Computed values

1. WTaS<sub>3</sub>Te (space group P3m1, #156): DFT (LDA) average DOS within approximately ±0.2 eV of the Fermi level 0.428 states/eV per atom
2. VCl3, sheet, +1.2% biaxial strain in its plane: DFT (LDA) average DOS within approximately ±0.2 eV of the Fermi level 0.929 states/eV per atom, spin polarisation near the Fermi level 100 %, largest on-site spin moment 1.729 μ_B
3. BaWGe (space group P4/nmm, #129), lattice fixed to that of BaMnGe: DFT-PBE average DOS within approximately ±0.2 eV of the Fermi level 0.685 states/eV per atom
4. CoPdNi (space group P-3m1): DFT-PBEsol average DOS within approximately ±0.2 eV of the Fermi level 1.244 states/eV per atom, spin polarisation near the Fermi level -71.53 %, largest on-site spin moment 1.785 μ_B